First-principles data

compound  symmetry  case  theory  density of electronic states g(E) within roughly 0.4 eV on either side of the Fermi level [states/eV per atom]
Sr2Pt5Ag5  Pmmm  Cu substituting for Ag (12-fold site), 1 in 10  LDA  0.398
BaCo2Ga9  P6/mmm  neutral H_i, 24-atom cell  r2SCAN  0.178
SrLaRu2Ge2  P4mm  neutral V_Sr, 24-atom cell  r2SCAN  0.499
MgTi2Rh3  P4/mmm  neutral Ti_Rh (next to 4 Mg, 6 Rh and 4 Ti), 24-atom cell  r2SCAN+SOC  0.754
Cu3Au-type TiIr3  -  W_Ir, 1 in 24  PBEsol  0.719
ZrTiFe4Zn40  F-43m  -  SCAN  0.302
Zr2Al2Si2C5  R-3m  B_C (4-fold site), 1 in 15  MS-PBEl  0.113
ordered Sn0.25Si0.75  Pm  Bi_Sn (site 3 of 3), 1 in 6  HSE06  0.172